First-principles data

We ran PBEsol on r²SCAN+rVV10 geometries on an isolated TiO2(110) slab of 12 cation layers cleaved from bulk anatase (I41/amd) (each surface carrying 1 added HF per 25 Å²) (remark: not checked against measurements; these methods wrongly put other TiO2 phases below rutile) and found that its energy relative to bulk rutile (P42/mnm) and isolated HF at 0 K is -62.6 meV per cation and its E_bulk(parent crystal) − E_bulk(rutile, P42/mnm) is -63.4 meV per cation.